DFT results

DFT-r2SCAN gives Ga<sub>7</sub>Cu<sub>5</sub>Ba in #44 a states at the Fermi level of 0.27 per eV per atom.

DFT-r2SCAN gives RuPdGa2 in P4/mmm a states at the Fermi level of 0.33 per eV per atom.

DFT-r2SCAN gives VMn3Ir4 in Pmmm a states at the Fermi level of 0.52 per eV per atom.

DFT-r2SCAN predicts that ScRh4ZnIn2 in P4/mmm has a states at the Fermi level of 0.17 per eV per atom.

DFT-r2SCAN predicts that V5Mo4Cr2 in P-1 has a states at the Fermi level of 0.78 per eV per atom.

DFT-r2SCAN predicts that Sr2MgPt4Zn3 in P-4m2 has a states at the Fermi level of 0.34 per eV per atom.

DFT-r2SCAN predicts that La2Pd3Al5 in Ibam has a states at the Fermi level of 0.50 per eV per atom.

DFT-r2SCAN predicts that UNpSbN2 in I4mm has a states at the Fermi level of 0.096 per eV per atom.

DFT-r2SCAN predicts that GaZrRu<sub>2</sub> in #123 has a states at the Fermi level of 0.47 per eV per atom.

DFT-r2SCAN predicts that LaIrGe in I41md has a states at the Fermi level of 0.38 per eV per atom.

DFT-r2SCAN gives CoLuC in #131 a states at the Fermi level of 0.34 per eV per atom.

DFT-r2SCAN predicts that Pd2CuGa in Fm-3m has a states at the Fermi level of 0.40 per eV per atom.

DFT-r2SCAN predicts that ZnPtNi<sub>2</sub> in #123 has a states at the Fermi level of 0.63 per eV per atom.

DFT-r2SCAN predicts that SnZn<sub>4</sub>Au<sub>3</sub>Ca<sub>2</sub> in #115 has a states at the Fermi level of 0.41 per eV per atom.

DFT-r2SCAN predicts that Zn5Al3 in Cmmm has a states at the Fermi level of 0.27 per eV per atom.

DFT-r2SCAN gives Au<sub>3</sub>Ca in #194 a states at the Fermi level of 0.34 per eV per atom.

DFT-r2SCAN gives Ni<sub>2</sub>SrAsN in #63 a states at the Fermi level of 0.45 per eV per atom.

DFT-r2SCAN predicts that Al<sub>2</sub>InRh<sub>2</sub>NiHf<sub>3</sub> in #38 has a states at the Fermi level of 0.47 per eV per atom.

DFT-r2SCAN gives SrBa<sub>5</sub> in #65 a states at the Fermi level of 0.78 per eV per atom.

DFT-r2SCAN gives BiPdRhSc in #216 a states at the Fermi level of 0.57 per eV per atom.

DFT-r2SCAN gives Co<sub>7</sub>Y<sub>3</sub>Si<sub>2</sub> in #166 a states at the Fermi level of 0.61 per eV per atom.

DFT-r2SCAN predicts that Ni<sub>3</sub>Ca<sub>2</sub>Sr<sub>2</sub>C<sub>5</sub> in #12 has a states at the Fermi level of 0.21 per eV per atom.

DFT-r2SCAN predicts that PtCoNb<sub>2</sub> in #123 has a states at the Fermi level of 0.78 per eV per atom.

DFT-r2SCAN gives MnRh3Ge2 in P63/mmc a states at the Fermi level of 0.42 per eV per atom.